{"formula": "Cu4TeSeS6", "sg": "P1", "xc": "HSE", "onset of the high-absorption region (α ≥ 10/μm) [eV]": 2.013, "R at 589 nm [%]": 37.87, "RI at 589 nm": 4.089, "589 nm extinction coefficient": 0.654, "RI at 193 nm": 2.410, "193 nm extinction coefficient": 1.452}
{"formula": "InB4P2As3", "sg": "Imm2", "xc": "SCAN", "formation energy from the elements [eV atom⁻¹]": -0.04}